At the r2SCAN+rVV10 level, Ba3CuAg (C2/m, no. 12) shows an elastic stiffness C44 of 8.1 GPa, an elastic stiffness C55 of 8.3 GPa, an elastic stiffness C66 of 6.7 GPa, an elastic stiffness C15 of 3.5 GPa, an elastic stiffness C25 of -0.2 GPa and an elastic stiffness C35 of 4.9 GPa.